{"compound": "orthorhombic MgMn2V2O8", "space_group": "Amm2", "method": "r²SCAN+U", "isochoric specific heat at 298 K [J/(g K)]": 0.666}
{"compound": "monoclinic BaSrCa2Te4", "space_group": "P2/m", "method": "r²SCAN+rVV10", "isochoric specific heat at 298 K [J/(g K)]": 0.239}
{"compound": "orthorhombic Zn3BeO4", "space_group": "Pmn21", "method": "r2SCAN", "isochoric specific heat at 298 K [J/(g K)]": 0.542}
{"compound": "RbErO2", "space_group": "R-3m", "method": "r2SCAN", "isochoric specific heat at 298 K [J/(g K)]": 0.305}
{"compound": "orthorhombic Ba4Mn3O7(BO3)", "space_group": "Amm2", "method": "r²SCAN+U", "isochoric specific heat at 298 K [J/(g K)]": 0.403}
{"compound": "Ca2MgFe(CO3)4", "space_group": "P-1", "method": "r²SCAN+U", "isochoric specific heat at 298 K [J/(g K)]": 0.777}
{"compound": "SiSeS", "space_group": "Cmmm", "method": "r²SCAN+rVV10", "isochoric specific heat at 298 K [J/(g K)]": 0.455}
{"compound": "orthorhombic BaGeO3", "method": "r2SCAN", "isochoric specific heat at 298 K [J/(g K)]": 0.377}
{"compound": "monoclinic CuAlTe2", "space_group": "Pm", "method": "r²SCAN+rVV10", "isochoric specific heat at 298 K [J/(g K)]": 0.273}
{"compound": "monoclinic GeAsP", "space_group": "C2", "method": "r²SCAN+rVV10", "isochoric specific heat at 298 K [J/(g K)]": 0.377}
{"compound": "orthorhombic C4H4Li2O6", "space_group": "C2221", "method": "r²SCAN+rVV10", "isochoric specific heat at 298 K [J/(g K)]": 1.13}
{"compound": "Ba3CoNb2O9", "space_group": "P-3m1", "method": "r²SCAN+U", "isochoric specific heat at 298 K [J/(g K)]": 0.382}
{"compound": "BaLa2Se4", "space_group": "Pnma", "method": "r²SCAN+rVV10", "isochoric specific heat at 298 K [J/(g K)]": 0.232}
{"compound": "orthorhombic Na3Y(CO3)3", "space_group": "Ama2", "method": "r2SCAN", "isochoric specific heat at 298 K [J/(g K)]": 0.776}
{"compound": "triclinic YPSe2S2", "space_group": "P-1", "method": "r²SCAN+rVV10", "isochoric specific heat at 298 K [J/(g K)]": 0.388}
{"compound": "orthorhombic LiU3O8", "space_group": "Amm2", "method": "r²SCAN+U", "isochoric specific heat at 298 K [J/(g K)]": 0.289}
{"compound": "orthorhombic NaZnSiO3(OH)", "space_group": "P212121", "method": "r2SCAN", "isochoric specific heat at 298 K [J/(g K)]": 0.713}
{"compound": "rhombohedral RuSiP3O11", "space_group": "R-3c", "method": "r2SCAN", "isochoric specific heat at 298 K [J/(g K)]": 0.608}
{"compound": "TeO2", "space_group": "C2", "method": "r2SCAN", "isochoric specific heat at 298 K [J/(g K)]": 0.365}
{"compound": "monoclinic Bi12MnO20", "space_group": "C2", "method": "r²SCAN+U", "isochoric specific heat at 298 K [J/(g K)]": 0.240}
{"compound": "orthorhombic TlAlSiO4", "space_group": "Pnma", "method": "r2SCAN", "isochoric specific heat at 298 K [J/(g K)]": 0.370}
{"compound": "orthorhombic Cu(NO3)2", "space_group": "Pmn21", "method": "r2SCAN", "isochoric specific heat at 298 K [J/(g K)]": 0.734}
{"compound": "rhombohedral MgZrO3", "space_group": "R3c", "method": "r2SCAN", "isochoric specific heat at 298 K [J/(g K)]": 0.579}
{"compound": "orthorhombic RbGd2CuS4", "space_group": "Cmcm", "method": "r2SCAN", "isochoric specific heat at 298 K [J/(g K)]": 0.316}